Relaxed structures from a DFT study of a neutral C atom on Si's site in clean Si(001)-2×1, strained by +3.0% in its plane

They can include metastable forms, forms that only their symmetry keeps from distorting, and reference structures, such as a clean host or a free molecule. Many lattices were held, and may come from another functional. Learned potentials proposed many of the starting structures, and made any amorphous part.

A slab (1 C, 32 H and 223 Si atoms), relaxed in r2SCAN+rVV10 with the first 64 atoms held:
256
Lattice="15.836 0 0 0 15.836 0 0 0 30" pbc="T T F"
H 1.154 1.98 6
H 2.805 1.98 6
H 5.113 1.98 6
H 6.764 1.98 6
H 9.072 1.98 6
H 10.723 1.98 6
H 13.031 1.98 6
H 14.682 1.98 6
H 1.154 5.939 6
H 2.805 5.939 6
H 5.113 5.939 6
H 6.764 5.939 6
H 9.072 5.939 6
H 10.723 5.939 6
H 13.031 5.939 6
H 14.682 5.939 6
H 1.154 9.898 6
H 2.805 9.898 6
H 5.113 9.898 6
H 6.764 9.898 6
H 9.072 9.898 6
H 10.723 9.898 6
H 13.031 9.898 6
H 14.682 9.898 6
H 1.154 13.857 6
H 2.805 13.857 6
H 5.113 13.857 6
H 6.764 13.857 6
H 9.072 13.857 6
H 10.723 13.857 6
H 13.031 13.857 6
H 14.682 13.857 6
Si 0 1.98 6.942
Si 3.959 1.98 6.942
Si 7.918 1.98 6.942
Si 11.877 1.98 6.942
Si 0 5.939 6.942
Si 3.959 5.939 6.942
Si 7.918 5.939 6.942
Si 11.877 5.939 6.942
Si 0 9.898 6.942
Si 3.959 9.898 6.942
Si 7.918 9.898 6.942
Si 11.877 9.898 6.942
Si 0 13.857 6.942
Si 3.959 13.857 6.942
Si 7.918 13.857 6.942
Si 11.877 13.857 6.942
Si 0 0 8.273
Si 3.959 0 8.273
Si 7.918 0 8.273
Si 11.877 0 8.273
Si 0 3.959 8.273
Si 3.959 3.959 8.273
Si 7.918 3.959 8.273
Si 11.877 3.959 8.273
Si 0 7.918 8.273
Si 3.959 7.918 8.273
Si 7.918 7.918 8.273
Si 11.877 7.918 8.273
Si 0 11.877 8.273
Si 3.959 11.877 8.273
Si 7.918 11.877 8.273
Si 11.877 11.877 8.273
Si 1.984 0.007 9.601
Si 5.937 0.001 9.601
Si 9.899 0.001 9.592
Si 13.853 0.006 9.608
Si 1.981 3.961 9.595
Si 5.939 3.96 9.6
Si 9.897 3.96 9.591
Si 13.854 3.961 9.604
Si 1.981 7.916 9.595
Si 5.939 7.917 9.6
Si 9.898 7.918 9.591
Si 13.855 7.915 9.604
Si 1.983 11.869 9.601
Si 5.937 11.876 9.601
Si 9.898 11.876 9.592
Si 13.852 11.871 9.608
Si 1.991 1.993 10.931
Si 5.939 1.982 10.928
Si 9.897 1.982 10.913
Si 13.846 1.991 10.944
Si 1.983 5.938 10.918
Si 5.941 5.939 10.927
Si 9.895 5.939 10.912
Si 13.851 5.938 10.934
Si 1.99 9.884 10.931
Si 5.939 9.895 10.928
Si 9.897 9.896 10.914
Si 13.846 9.886 10.944
Si 1.98 13.856 10.914
Si 5.938 13.856 10.926
Si 9.898 13.857 10.91
Si 13.855 13.856 10.928
Si 0.008 1.986 12.249
Si 7.927 1.978 12.239
Si 0.008 5.938 12.244
Si 3.957 5.939 12.25
Si 7.928 5.939 12.245
Si 0.008 9.89 12.25
Si 7.927 9.899 12.24
Si 0.008 13.856 12.245
Si 3.95 13.857 12.244
Si 7.928 13.857 12.24
Si 11.865 13.857 12.244
Si 3.97 2.003 12.272
Si 11.848 2 12.27
Si 11.859 5.939 12.252
Si 3.97 9.876 12.271
Si 11.848 9.878 12.27
Si 0.007 0.002 13.568
Si 3.946 0.004 13.568
Si 7.927 -0.001 13.563
Si 11.855 0.003 13.568
Si 0.014 3.965 13.573
Si 3.984 3.993 13.613
Si 7.932 3.954 13.563
Si 11.835 3.99 13.611
Si 0.006 7.91 13.574
Si 3.978 7.885 13.611
Si 7.925 7.923 13.564
Si 11.828 7.888 13.609
Si 0.014 11.874 13.567
Si 3.952 11.874 13.569
Si 7.935 11.878 13.562
Si 11.863 11.875 13.57
Si 1.976 0.002 14.917
Si 5.937 0.001 14.859
Si 9.889 0.002 14.919
Si 13.847 0.004 14.861
Si 1.99 3.966 14.92
Si 5.999 4.003 14.926
Si 13.852 3.967 14.867
Si 1.981 7.913 14.919
Si 5.989 7.873 14.926
Si 13.842 7.91 14.867
Si 1.983 11.875 14.917
Si 5.947 11.877 14.859
Si 9.898 11.877 14.919
Si 13.858 11.874 14.863
Si 9.844 3.997 14.976
Si 9.837 7.882 14.975
Si 5.946 1.985 16.164
Si 9.889 1.986 16.249
Si 13.851 1.984 16.173
Si 13.803 5.938 16.18
Si 5.946 9.893 16.163
Si 9.891 9.893 16.249
Si 13.853 9.893 16.173
Si 1.979 13.857 16.249
Si 5.939 13.857 16.166
Si 13.854 13.858 16.169
Si 1.981 1.983 16.251
Si 2.017 5.94 16.25
Si 1.981 9.894 16.251
Si 9.895 13.857 16.251
Si 6.217 5.938 16.355
Si 9.611 5.94 16.413
Si 4.008 1.989 17.527
Si 11.913 1.991 17.535
Si 15.791 1.984 17.531
Si 7.875 2.083 17.52
Si 4.091 5.936 17.525
C 7.875 5.942 17.511
Si 11.814 5.938 17.534
Si 15.786 5.942 17.524
Si 7.875 9.797 17.52
Si 4.009 9.889 17.526
Si 11.915 9.888 17.534
Si 15.792 9.893 17.533
Si 4.002 13.855 17.529
Si 7.872 13.858 17.526
Si 11.918 13.857 17.534
Si 15.791 13.859 17.53
Si 7.855 4.256 18.649
Si 7.893 7.624 18.652
Si 4.042 0.005 18.842
Si 7.884 0.05 18.835
Si 3.992 3.973 18.849
Si 15.751 3.969 18.845
Si 4.042 7.904 18.842
Si 7.836 11.831 18.83
Si 3.994 11.871 18.848
Si 15.754 11.877 18.848
Si 11.956 0.007 18.851
Si 15.803 0.004 18.853
Si 11.905 3.972 18.862
Si 11.954 7.904 18.854
Si 15.803 7.911 18.854
Si 11.908 11.873 18.852
Si 2.015 0.005 20.042
Si 9.921 0.011 20.034
Si 1.941 3.97 20.038
Si 9.817 4.018 19.974
Si 9.884 7.847 19.967
Si 2.016 7.906 20.04
Si 1.947 11.873 20.042
Si 9.855 11.865 20.032
Si 5.957 4.03 20.211
Si 6.011 7.848 20.213
Si 5.975 0.013 20.281
Si 13.887 0.006 20.3
Si 13.83 3.97 20.298
Si 13.887 7.909 20.299
Si 5.919 11.866 20.281
Si 13.828 11.875 20.299
Si 1.975 1.989 21.319
Si 9.843 2.017 21.269
Si 1.978 5.938 21.34
Si 9.898 5.934 21.339
Si 1.98 9.889 21.321
Si 9.858 9.851 21.258
Si 1.987 13.857 21.325
Si 9.89 13.855 21.316
Si 5.971 2.026 21.602
Si 5.968 9.854 21.602
Si 5.946 13.858 21.649
Si 13.859 1.992 21.666
Si 5.936 5.939 21.666
Si 13.861 5.939 21.688
Si 13.851 9.889 21.666
Si 13.864 13.859 21.675
Si 3.851 1.928 22.8
Si 11.715 1.932 22.794
Si 8.042 2.108 22.837
Si 3.85 9.772 22.809
Si 11.709 9.771 22.791
Si 8.049 9.957 22.813
Si 8.045 13.771 22.836
Si 3.845 13.961 22.834
Si 11.743 13.962 22.838
Si 0.136 2.089 22.859
Si 0.137 5.839 22.877
Si 8.04 5.83 22.865
Si 3.833 6.045 22.861
Si 11.748 6.044 22.872
Si 0.134 9.98 22.85
Si 0.148 13.761 22.857
Si 1.03 0.015 23.549
Si 8.908 0.029 23.532
Si 2.993 11.865 23.525
Si 10.867 11.869 23.511
Si 2.951 3.978 23.563
Si 10.841 3.987 23.566
Si 1.026 7.911 23.572
Si 8.931 7.892 23.566
Si 3.261 0.033 24.149
Si 11.128 0.042 24.128
Si 8.659 11.858 24.117
Si 0.73 3.958 24.233
Si 8.615 3.962 24.243
Si 3.254 7.928 24.212
Si 11.155 7.929 24.218
Si 0.775 11.864 24.173

A slab (1 C, 32 H and 223 Si atoms), relaxed in r2SCAN+rVV10 with the first 64 atoms held:
256
Lattice="15.836 0 0 0 15.836 0 0 0 30" pbc="T T F"
H 1.154 1.98 6
H 2.805 1.98 6
H 5.113 1.98 6
H 6.764 1.98 6
H 9.072 1.98 6
H 10.723 1.98 6
H 13.031 1.98 6
H 14.682 1.98 6
H 1.154 5.939 6
H 2.805 5.939 6
H 5.113 5.939 6
H 6.764 5.939 6
H 9.072 5.939 6
H 10.723 5.939 6
H 13.031 5.939 6
H 14.682 5.939 6
H 1.154 9.898 6
H 2.805 9.898 6
H 5.113 9.898 6
H 6.764 9.898 6
H 9.072 9.898 6
H 10.723 9.898 6
H 13.031 9.898 6
H 14.682 9.898 6
H 1.154 13.857 6
H 2.805 13.857 6
H 5.113 13.857 6
H 6.764 13.857 6
H 9.072 13.857 6
H 10.723 13.857 6
H 13.031 13.857 6
H 14.682 13.857 6
Si 0 1.98 6.942
Si 3.959 1.98 6.942
Si 7.918 1.98 6.942
Si 11.877 1.98 6.942
Si 0 5.939 6.942
Si 3.959 5.939 6.942
Si 7.918 5.939 6.942
Si 11.877 5.939 6.942
Si 0 9.898 6.942
Si 3.959 9.898 6.942
Si 7.918 9.898 6.942
Si 11.877 9.898 6.942
Si 0 13.857 6.942
Si 3.959 13.857 6.942
Si 7.918 13.857 6.942
Si 11.877 13.857 6.942
Si 0 0 8.273
Si 3.959 0 8.273
Si 7.918 0 8.273
Si 11.877 0 8.273
Si 0 3.959 8.273
Si 3.959 3.959 8.273
Si 7.918 3.959 8.273
Si 11.877 3.959 8.273
Si 0 7.918 8.273
Si 3.959 7.918 8.273
Si 7.918 7.918 8.273
Si 11.877 7.918 8.273
Si 0 11.877 8.273
Si 3.959 11.877 8.273
Si 7.918 11.877 8.273
Si 11.877 11.877 8.273
Si 1.98 0 9.589
Si 5.942 0 9.6
Si 9.895 0 9.591
Si 13.856 0 9.598
Si 1.98 3.959 9.588
Si 5.958 3.987 9.624
Si 9.877 3.988 9.616
Si 13.856 3.959 9.595
Si 1.98 7.918 9.586
Si 5.935 7.918 9.595
Si 9.901 7.918 9.587
Si 13.857 7.918 9.594
Si 5.958 11.849 9.624
Si 9.877 11.848 9.616
Si 1.98 11.876 9.588
Si 13.856 11.877 9.595
Si 1.981 1.98 10.907
Si 5.943 1.989 10.92
Si 9.892 1.989 10.904
Si 13.855 1.98 10.922
Si 1.982 5.94 10.905
Si 13.855 5.939 10.918
Si 1.982 9.895 10.904
Si 13.855 9.896 10.918
Si 5.943 13.847 10.92
Si 9.893 13.847 10.904
Si 1.981 13.855 10.907
Si 13.855 13.855 10.922
Si 5.976 5.99 10.975
Si 9.859 5.99 10.962
Si 5.976 9.847 10.975
Si 9.859 9.846 10.961
Si 0.009 1.979 12.233
Si 3.954 1.983 12.233
Si 7.927 2.025 12.233
Si 11.863 1.983 12.233
Si 0.009 5.939 12.229
Si 3.956 5.946 12.228
Si 11.864 5.945 12.226
Si 0.009 9.896 12.229
Si 3.956 9.89 12.227
Si 11.864 9.891 12.226
Si 7.927 13.811 12.233
Si 0.009 13.855 12.234
Si 3.954 13.852 12.233
Si 11.863 13.853 12.233
Si 7.927 6.218 12.403
Si 7.927 9.618 12.403
Si 7.927 -0.001 13.545
Si 7.933 4.055 13.549
Si 0.009 7.917 13.548
Si 4.047 7.918 13.543
C 7.925 7.918 13.538
Si 11.766 7.918 13.539
Si 7.933 11.78 13.549
Si 0.008 -0.001 13.555
Si 3.946 0 13.551
Si 11.856 0 13.552
Si 0.016 3.96 13.552
Si 3.958 3.966 13.551
Si 11.859 3.966 13.552
Si 0.017 11.874 13.552
Si 3.959 11.87 13.551
Si 11.859 11.87 13.552
Si 6.223 7.918 14.655
Si 9.608 7.918 14.7
Si 5.938 0 14.841
Si 13.848 0 14.844
Si 5.954 3.962 14.843
Si 13.856 3.961 14.84
Si 13.805 7.918 14.827
Si 5.954 11.874 14.843
Si 13.856 11.874 14.84
Si 1.978 0 14.901
Si 9.886 0 14.899
Si 1.989 3.963 14.897
Si 9.888 3.962 14.899
Si 2.023 7.918 14.884
Si 1.989 11.873 14.897
Si 9.888 11.873 14.898
Si 5.945 1.979 16.149
Si 13.846 5.947 16.14
Si 5.997 5.982 16.079
Si 5.997 9.854 16.08
Si 13.846 9.888 16.14
Si 5.945 13.856 16.149
Si 1.983 1.982 16.232
Si 9.89 1.98 16.231
Si 13.854 1.982 16.152
Si 1.988 5.948 16.222
Si 9.833 5.983 16.156
Si 1.988 9.888 16.223
Si 9.832 9.854 16.156
Si 1.983 13.853 16.232
Si 9.89 13.855 16.231
Si 13.853 13.854 16.151
Si 4.01 1.982 17.509
Si 7.873 1.979 17.52
Si 11.913 1.984 17.509
Si 15.793 1.982 17.511
Si 7.871 5.937 17.511
Si 15.791 5.949 17.499
Si 4.039 5.973 17.458
Si 11.879 5.974 17.456
Si 4.039 9.861 17.459
Si 7.871 9.899 17.512
Si 11.879 9.861 17.457
Si 15.791 9.887 17.499
Si 4.01 13.852 17.509
Si 7.874 13.858 17.52
Si 11.913 13.851 17.509
Si 15.793 13.853 17.51
Si 4.047 -0.001 18.831
Si 7.885 0 18.845
Si 11.954 -0.001 18.829
Si 15.804 -0.001 18.832
Si 4.015 3.985 18.801
Si 7.834 3.962 18.835
Si 11.883 3.987 18.8
Si 15.755 3.97 18.821
Si 4.055 7.917 18.822
Si 7.885 7.918 18.837
Si 11.948 7.917 18.819
Si 15.805 7.918 18.834
Si 4.015 11.85 18.802
Si 11.883 11.849 18.801
Si 7.834 11.875 18.836
Si 15.754 11.866 18.82
Si 9.933 0 20.036
Si 1.961 3.979 19.999
Si 9.859 3.966 20.03
Si 2.024 7.917 20.018
Si 9.931 7.918 20.032
Si 1.96 11.854 19.999
Si 9.86 11.87 20.031
Si 2.018 15.834 20.023
Si 5.967 0 20.289
Si 13.882 -0.001 20.274
Si 5.909 3.966 20.282
Si 13.812 3.978 20.254
Si 5.971 7.918 20.288
Si 13.879 7.919 20.272
Si 5.909 11.869 20.283
Si 13.812 11.857 20.255
Si 1.987 1.992 21.29
Si 9.897 1.984 21.317
Si 1.988 5.942 21.31
Si 9.897 5.941 21.323
Si 1.987 9.892 21.31
Si 9.897 9.895 21.323
Si 1.987 13.84 21.291
Si 9.898 13.852 21.318
Si 13.848 1.992 21.633
Si 13.848 13.843 21.635
Si 5.939 1.984 21.659
Si 5.94 5.94 21.667
Si 13.852 5.942 21.651
Si 5.94 9.895 21.667
Si 13.852 9.894 21.652
Si 5.938 13.851 21.66
Si 3.821 1.893 22.831
Si 11.747 1.891 22.836
Si 0.131 2.091 22.805
Si 8.052 2.083 22.844
Si 0.132 5.845 22.829
Si 3.826 6.042 22.849
Si 11.746 6.04 22.848
Si 3.826 9.796 22.849
Si 11.746 9.797 22.848
Si 0.133 9.992 22.831
Si 0.131 13.742 22.809
Si 8.052 13.753 22.844
Si 3.822 13.942 22.833
Si 11.747 13.947 22.838
Si 8.052 5.843 22.854
Si 8.052 9.99 22.852
Si 8.925 0.001 23.549
Si 0.99 15.834 23.506
Si 2.94 3.968 23.55
Si 10.866 3.966 23.557
Si 1.01 7.919 23.55
Si 8.934 7.916 23.565
Si 2.939 11.869 23.553
Si 10.868 11.872 23.558
Si 3.201 0 24.147
Si 11.147 0.001 24.171
Si 0.716 3.96 24.176
Si 8.645 3.96 24.204
Si 3.229 7.919 24.207
Si 11.158 7.918 24.208
Si 0.715 11.874 24.187
Si 8.648 11.874 24.198

A slab (1 C, 32 H and 223 Si atoms), relaxed in r2SCAN+rVV10 with the first 64 atoms held:
256
Lattice="15.836 0 0 0 15.836 0 0 0 30" pbc="T T F"
H 1.154 1.98 6
H 2.805 1.98 6
H 5.113 1.98 6
H 6.764 1.98 6
H 9.072 1.98 6
H 10.723 1.98 6
H 13.031 1.98 6
H 14.682 1.98 6
H 1.154 5.939 6
H 2.805 5.939 6
H 5.113 5.939 6
H 6.764 5.939 6
H 9.072 5.939 6
H 10.723 5.939 6
H 13.031 5.939 6
H 14.682 5.939 6
H 1.154 9.898 6
H 2.805 9.898 6
H 5.113 9.898 6
H 6.764 9.898 6
H 9.072 9.898 6
H 10.723 9.898 6
H 13.031 9.898 6
H 14.682 9.898 6
H 1.154 13.857 6
H 2.805 13.857 6
H 5.113 13.857 6
H 6.764 13.857 6
H 9.072 13.857 6
H 10.723 13.857 6
H 13.031 13.857 6
H 14.682 13.857 6
Si 0 1.98 6.942
Si 3.959 1.98 6.942
Si 7.918 1.98 6.942
Si 11.877 1.98 6.942
Si 0 5.939 6.942
Si 3.959 5.939 6.942
Si 7.918 5.939 6.942
Si 11.877 5.939 6.942
Si 0 9.898 6.942
Si 3.959 9.898 6.942
Si 7.918 9.898 6.942
Si 11.877 9.898 6.942
Si 0 13.857 6.942
Si 3.959 13.857 6.942
Si 7.918 13.857 6.942
Si 11.877 13.857 6.942
Si 0 0 8.273
Si 3.959 0 8.273
Si 7.918 0 8.273
Si 11.877 0 8.273
Si 0 3.959 8.273
Si 3.959 3.959 8.273
Si 7.918 3.959 8.273
Si 11.877 3.959 8.273
Si 0 7.918 8.273
Si 3.959 7.918 8.273
Si 7.918 7.918 8.273
Si 11.877 7.918 8.273
Si 0 11.877 8.273
Si 3.959 11.877 8.273
Si 7.918 11.877 8.273
Si 11.877 11.877 8.273
Si 1.979 0 9.589
Si 5.942 0 9.6
Si 9.894 0 9.591
Si 13.856 0 9.598
Si 1.98 3.959 9.588
Si 5.958 3.988 9.624
Si 9.878 3.988 9.615
Si 13.857 3.959 9.595
Si 1.979 7.918 9.586
Si 5.935 7.918 9.595
Si 9.9 7.918 9.586
Si 13.856 7.918 9.594
Si 5.958 11.849 9.624
Si 9.878 11.848 9.616
Si 1.98 11.876 9.588
Si 13.856 11.877 9.595
Si 1.981 1.98 10.906
Si 5.942 1.989 10.92
Si 9.893 1.989 10.904
Si 13.854 1.98 10.921
Si 1.982 5.94 10.904
Si 13.855 5.939 10.917
Si 1.982 9.895 10.904
Si 13.855 9.896 10.917
Si 5.943 13.847 10.92
Si 9.893 13.847 10.904
Si 1.981 13.855 10.907
Si 13.854 13.855 10.921
Si 5.976 5.99 10.975
Si 9.858 5.99 10.961
Si 5.976 9.847 10.975
Si 9.858 9.846 10.961
Si 0.009 1.98 12.233
Si 3.953 1.983 12.233
Si 7.927 2.025 12.232
Si 11.863 1.983 12.233
Si 0.009 5.938 12.228
Si 3.956 5.946 12.227
Si 11.863 5.945 12.225
Si 0.008 9.896 12.228
Si 3.956 9.89 12.227
Si 11.863 9.891 12.226
Si 7.927 13.811 12.233
Si 0.009 13.855 12.233
Si 3.953 13.853 12.233
Si 11.863 13.853 12.233
Si 7.927 6.217 12.403
Si 7.927 9.618 12.403
Si 7.934 0 13.544
Si 3.95 3.966 13.55
Si 7.925 4.055 13.549
Si 0.014 7.917 13.546
Si 4.052 7.918 13.543
C 7.93 7.918 13.536
Si 11.77 7.918 13.538
Si 7.925 11.78 13.549
Si 3.95 11.87 13.55
Si 0.016 -0.001 13.554
Si 3.953 0 13.551
Si 11.864 0 13.552
Si 0.007 3.961 13.552
Si 11.85 3.966 13.551
Si 0.008 11.874 13.552
Si 11.85 11.871 13.55
Si 6.231 7.918 14.655
Si 9.613 7.918 14.698
Si 5.949 0 14.84
Si 13.859 0 14.844
Si 5.943 3.962 14.841
Si 13.845 3.962 14.84
Si 13.813 7.918 14.826
Si 5.943 11.874 14.841
Si 13.845 11.874 14.839
Si 1.986 -0.001 14.901
Si 9.895 0 14.898
Si 1.979 3.963 14.896
Si 9.879 3.962 14.898
Si 2.029 7.917 14.883
Si 1.979 11.872 14.896
Si 9.879 11.874 14.898
Si 5.945 1.98 16.148
Si 13.844 5.948 16.139
Si 5.995 5.981 16.078
Si 5.996 9.855 16.078
Si 13.844 9.888 16.139
Si 5.945 13.855 16.148
Si 1.982 1.983 16.231
Si 9.889 1.98 16.23
Si 13.853 1.982 16.151
Si 1.986 5.948 16.221
Si 9.831 5.983 16.155
Si 1.987 9.888 16.221
Si 9.831 9.853 16.155
Si 1.982 13.852 16.231
Si 9.889 13.856 16.23
Si 13.853 13.853 16.151
Si 4.009 1.982 17.507
Si 7.873 1.981 17.52
Si 11.912 1.982 17.508
Si 15.792 1.983 17.511
Si 7.87 5.935 17.511
Si 15.789 5.948 17.498
Si 4.037 5.974 17.457
Si 11.877 5.975 17.456
Si 4.038 9.86 17.457
Si 7.87 9.901 17.51
Si 11.877 9.859 17.456
Si 15.789 9.888 17.498
Si 4.009 13.852 17.507
Si 7.873 13.856 17.52
Si 11.913 13.852 17.508
Si 15.792 13.852 17.51
Si 3.997 -0.001 18.831
Si 7.834 0 18.839
Si 11.902 -0.001 18.833
Si 15.753 -0.001 18.828
Si 4.065 3.985 18.796
Si 7.883 3.962 18.841
Si 11.932 3.986 18.795
Si 15.802 3.97 18.825
Si 4.001 7.917 18.825
Si 7.831 7.918 18.83
Si 11.893 7.918 18.824
Si 15.751 7.918 18.828
Si 4.065 11.849 18.796
Si 11.933 11.848 18.795
Si 7.884 11.874 18.841
Si 15.803 11.865 18.825
Si 1.949 0 20.02
Si 9.861 -0.001 20.035
Si 2.03 3.98 19.998
Si 9.93 3.965 20.029
Si 1.949 7.918 20.016
Si 9.854 7.917 20.032
Si 2.03 11.855 19.998
Si 9.93 11.869 20.029
Si 5.908 -0.001 20.287
Si 13.822 -0.002 20.274
Si 5.966 3.965 20.282
Si 13.868 3.979 20.254
Si 5.91 7.917 20.285
Si 13.818 7.917 20.271
Si 5.966 11.869 20.282
Si 13.869 11.857 20.254
Si 1.992 1.994 21.289
Si 9.899 1.983 21.316
Si 1.985 5.943 21.308
Si 9.894 5.94 21.323
Si 1.985 9.893 21.309
Si 9.894 9.894 21.323
Si 1.994 13.842 21.288
Si 9.899 13.851 21.316
Si 13.845 1.992 21.633
Si 13.845 13.841 21.634
Si 5.935 1.983 21.659
Si 5.938 5.94 21.666
Si 13.85 5.941 21.652
Si 5.938 9.894 21.666
Si 13.85 9.893 21.652
Si 5.935 13.851 21.658
Si 0.13 1.898 22.803
Si 8.05 1.888 22.84
Si 3.821 2.082 22.836
Si 11.745 2.083 22.839
Si 3.824 5.843 22.846
Si 11.744 5.845 22.847
Si 0.131 6.038 22.831
Si 0.13 9.794 22.833
Si 3.824 9.992 22.846
Si 11.744 9.992 22.847
Si 3.822 13.751 22.836
Si 11.745 13.752 22.84
Si 0.131 13.932 22.802
Si 8.05 13.945 22.84
Si 8.049 6.038 22.854
Si 8.049 9.795 22.854
Si 10.877 0 23.546
Si 1.01 3.965 23.543
Si 1.012 11.866 23.544
Si 2.943 15.834 23.531
Si 8.93 3.963 23.56
Si 2.942 7.918 23.56
Si 10.863 7.919 23.562
Si 8.931 11.87 23.56
Si 0.717 15.833 24.128
Si 8.654 -0.001 24.173
Si 3.228 3.96 24.196
Si 11.153 3.961 24.197
Si 0.715 7.916 24.195
Si 8.64 7.917 24.213
Si 3.232 11.874 24.2
Si 11.154 11.875 24.199
